Compound & System & Functional & Remark & Result \\
\hline
Q³ α-cristobalite SiO2(101) surface (4.9 SiOH nm⁻²) & band of the O-H stretch of hydrogen-bonded OH bonded to Si (the lower in wavenumber of 2 such; one mode per cell) at the reacting site before the step Ta-O-H* + HfCl4 → Ta-O-HfCl3* + HCl (earlier: TaCl5 binds at O-H and loses Cl as HCl, then H2O replaces the grafted group's Cl with OH, releasing HCl (four times)), simulation cell of 1.6 nm² & DFT-PBEsol & - & mean length of the stretching bonds 1.025 Å \\
indium zinc oxide (amorphous, 2 In per 1 Zn) & O atom (neighbours Zn at 2.10 Å (which has 4 O), In at 2.11 Å (4 O), In at 2.11 Å (6 O), In at 2.32 Å (6 O); 2.59 Å from the defect) at interstitial H (charge -1; as H on metal; nearest metals Zn at 1.9 Å, In at 2.0 Å, Zn at 2.1 Å, Zn at 2.8 Å and In at 3.3 Å) & LAK on r2SCAN geometries & such values missed their lab check; a learned potential made the glass; usually not the lowest form at this charge & quadrupole coupling C_Q of ¹⁷O 2.30 MHz; field-gradient asymmetry η 0.56 \\